{"compound": "TaTi5Co2", "space_group": "P-4m2, #115", "method": "PET-OMat-S (machine-learned potential)", "E_f [eV atom⁻¹]": -0.15}
{"compound": "Cs4Rb2SbP", "space_group": "P-6m2, #187", "method": "PET-MAD-S 1.6 (machine-learned potential)", "E_f [eV atom⁻¹]": -0.41}
{"compound": "Ni3Bi", "space_group": "I4/mmm", "method": "r2SCAN", "E_f [eV atom⁻¹]": 0.24}
{"compound": "Lu2SiSe", "space_group": "R-3m, #166", "method": "r2SCAN", "E_f [eV atom⁻¹]": -1.39}